Calculated properties

Nb₂OsNiSn₂ (space group I-42d, No. 122) / PET-OMat-S (machine-learned potential) / V/N 19.4 Å^3/atom